| formula | symmetry | functional | magnetic moment [μB per atom] |
|---|---|---|---|
| B3 C2 Ni2 Th2 | Cmcm, No. 63 | DFT (r2SCAN) | 0.00 |
| yttrium fluoroselenide | Pmmn, No. 59 | HSE06+D3 | 0.00 |
| As3 Mo1 Ni2 | P-6m2, No. 187 | DFT (r2SCAN) | 0.00 |